Simulation summary

r²SCAN+rVV10 predicts that an F atom (bonded to 2 In of the surface) of reacted HF (split into F (on In) and H (on O)) on clean bixbyite In2O3(111) surface (surface coverage 0.56 nm⁻²) (remark: other products may be lower) has a smallest r(F–In) to a substrate atom of 2.22 Å, a F-In bond length to surface (max) of 2.29 Å and a vertical offset Δz from the highest non-H atom of the pre-adsorption surface of 0.3 Å.